DFT results

With r2SCAN+SOC, we obtain for SiTeS in P21/c, #14 a valence spin splitting of 0.00 meV, a valence spin splitting coefficient α of 0.00 eV Å, a conduction spin splitting of 0.00 meV and a conduction spin splitting coefficient α of 0.00 eV Å. With r2SCAN, we obtain for NiCuSb4 in P21/c a volume of 21.4 Å³/atom. With r2SCAN, we obtain for LiSrTa2O6(OH) in Ama2, #40 a formation energy of -2.87 eV/atom. Calculations on CsBe2SbBr8 in R-3, #148 with r2SCAN+rVV10 shifted to the HSE06 gap yield a refractive index at 589 nm (across c) of 2.19 and a refractive index at 589 nm (along c) of 2.22. With r2SCAN+U, we obtain for Ba5Nd8Mn4O21 in I4/m, #87 a mean Bader basin volume (Ba) of 24.6 Å³, a mean Bader basin volume (Nd) of 16.1 Å³, a mean Bader basin volume (Mn) of 10.6 Å³ and a mean Bader basin volume (O) of 14.6 Å³. With r2SCAN+U+rVV10, we obtain for TlMoBr6 in P-1, #2 a sizes of spin moments (with spin-orbit coupling, Mo) of 2.21 μB. Calculations on CrW2O6 in P3, #143 with r2SCAN+U yield a hole mass (in the ab plane) of 3.0 m_e and a hole mass (along c) of 4.0 m_e. With r2SCAN+SOC, we obtain for NiPdAu2 in P4/mmm, #123 an orbital moments (spins along a, Ni) of 0.078 μB and an orbital moments (spins along c, Ni) of 0.035 μB. Calculations on CaPt4Ge12 in Im-3, #204 with r2SCAN yield a calculated band gap of 0.00 eV. With r2SCAN+U, we obtain for NaYbMnO3 in Cmcm, #63 a volume of 16.2 Å³/atom. With r2SCAN+rVV10, we obtain for TlYSe2 in R-3m a field gradient Vzz (Tl) of -6.20 ×10²¹ V/m², a field gradient's asymmetry (Tl) of 0.00, a field gradient Vzz (Y) of 0.77 ×10²¹ V/m², a field gradient's asymmetry (Y) of 0.00, a field gradient Vzz (Se) of 2.50 ×10²¹ V/m² and a field gradient's asymmetry (Se) of 0.00. With r2SCAN, we obtain for Sr4PaNp3N8 in R-3m, #166 a site moments (Pa) of 0.15 μB and a site moments (Np) of 2.83 μB.